compound; system; theory; remark; log10 of the rate constant of the reaction from the adsorbed state in s⁻¹ (250 °C)
amorphous Si3N4 with 4.3 NH2 and 4.3 NH per 100 Å² of surface; "reaction [C2H3O2]* + HfI4 → I* + [C2H3O2]HfI3 at a full inhibitor layer of acetic acid (bound by AcOH + NH2* → C2H3O2* + NH3; 4.3 per nm²), 1.16 nm² supercell, gas pressure 10 Pa"; transition-state theory on HSE06-D3(BJ)//r2SCAN+rVV10; "not checked against measurements; its edge-sharing tetrahedra may be unusually reactive; one patch of a glass that a learned potential made; the slab has a lower form; with estimated vibrations"; -14.8
amorphous HfO2 surface with an OH density of 6.7 nm⁻²; "reaction [C4H9O3P]H* + Hf(NMe2)4 → [C4H9O3P]Hf(NMe2)3* + HNMe2 (Hf(NMe2)4 = tetrakis(dimethylamido)hafnium) at a full inhibitor layer of butylphosphonic acid (bound by BuPO3H2 + OH* → PC4H10O3* + H2O; 3.3 per nm²), less one molecule per cell,, 1.19 nm² supercell, gas pressure 10 Pa"; transition-state theory on optB88-vdW//r2SCAN+rVV10; "not checked against measurements; from a constrained structure, not a true saddle; one patch of a glass that a learned potential made; the top may be a constrained point on the way into the layer; the true top may be higher; with estimated vibrations"; 2.9